Calculated properties

compound	functional	remark	upper-bound log10 k(p→∞) at 200 °C, with k in s⁻¹	upper-bound log10 k(p→∞) at 300 °C, with k in s⁻¹	upper-bound log10 k(p→∞) at 400 °C, with k in s⁻¹
gas-phase reaction W(NtBu)2(NEtMe)2 → W(NtBu)2(NEtMe) + NEtMe	a collision-limit estimate on ωB97M-V//PBE0-D3(BJ)	not checked against measurements	-17.2	-10.5	-5.8